BiOAt (P4/nmm) by r2SCAN+rVV10 -> volume per atom 25.7 Å³/atom